First-principles data

SevenNet-0 (machine-learned potential) gives Pb$_{2}$SnTiO$_{6}$ (space group P4/mmm) a softest optical mode frequency at q = 0 (negative if unstable) of -208.2 1/cm.